DFT results

According to r2SCAN meta-GGA, the recoil ejection of Mo from the surface of initially bare Mo(100), then modified (added F: 5.1 per nm²) (kick along the outward normal to the Mo atom, which has 9 Mo-Mo and 1 Mo-F bonds to the surface and lies 1.48 Å below the highest atom, 0.79 nm² cell at 0 K) has an average Mo-Mo bond length to the surface before the kick of 2.91 Å, an interatomic distance in the Mo–F bond to the surface before momentum transfer of 2.14 Å, a q(Mo) of the kicked atom (Bader partitioning, before recoil) of 0.24 e, a mean Bader charge ⟨q_F⟩ of its bonding partners before the recoil of -0.69 e and a mean Bader charge ⟨q_Mo⟩ of its bonding partners before the recoil of 0.14 e.